First-principles data

According to rMS-RPBEl, monoclinic YSc5N6 in P2/m, #10 (remark: doubtful: the gap is so narrow that the bands may be inverted) has a hole effective mass (harmonic mean over directions) of 0.348 mₑ.

At the r²SCAN level, monoclinic AlGa2AsSeS2 in Cm, #8 (remark: doubtful) shows a hole effective mass (harmonic mean over directions) of 0.649 mₑ.